Calculated properties

Q: What does r²SCAN+D3(BJ) give for W3MoSe8 (P-6m2)?
A: The unit-cell parameter a is 3.300 angstrom, the c-axis length is 26.11 angstrom, the ρ is 8.625 g/cm³ and the nearest-neighbor distance averaged over all atoms is 2.529 angstrom.

Task: estimate the r2SCAN meta-GGA result for Au$_{6}$NiPd (I4/mmm, tetragonal) (-2% biaxial strain parallel to (001)).
Answer: unit-cell parameter a 4.018 angstrom, c-axis length 16.16 angstrom, ρ 17.14 g/cm³, nearest-neighbor distance averaged over all atoms 2.776 angstrom, minimum first-shell coordination distance d$_{min}$ of Au 2.754 angstrom and distance from Au to its farthest first-shell neighbor 2.957 angstrom

Q: What does r2SCAN meta-GGA give for Cr$_{3}$S$_{4}$ (R-3, rhombohedral)?
A: The unit-cell parameter a is 8.764 angstrom, the c-axis length is 10.17 angstrom, the ρ is 4.187 g/cm³, the nearest-neighbor distance averaged over all atoms is 2.271 angstrom, the minimum first-shell coordination distance d$_{min}$ of Cr is 2.262 angstrom and the distance from Cr to its farthest first-shell neighbor is 2.977 angstrom.
Experimentally, Cr3S4 (brezinaite, C2/m) has a density of 4.11 g/cm³.

Q: What does r2SCAN meta-GGA give for Cu$_{4}$Al$_{3}$ (I4/mmm, tetragonal)?
A: The unit-cell parameter a is 3.100 angstrom, the c-axis length is 18.63 angstrom, the ρ is 6.214 g/cm³, the nearest-neighbor distance averaged over all atoms is 2.518 angstrom, the minimum first-shell coordination distance d$_{min}$ of Al is 2.498 angstrom and the distance from Al to its farthest first-shell neighbor is 3.100 angstrom.
Experimentally, Cu4Al3 (ζ) has a density of 5.6 g/cm³.